{"compound": "TiNb2CN2", "space_group": "No. 156", "method": "PET-OMat-S (machine-learned potential)", "bulk modulus [GPa]": 266}
{"compound": "K2GeMoN4", "space_group": "No. 82", "method": "DFT (PBEsol)", "elastic Debye temperature [K]": 356.2}
{"compound": "SrYSi", "space_group": "I4/mmm", "method": "BEEF-vdW", "formation energy [eV/atom]": -0.44}
{"compound": "BeCd2Zn5Te8", "space_group": "No. 160", "method": "r2SCAN meta-GGA", "hole mass (harmonic mean over directions) [m_e]": 0.319}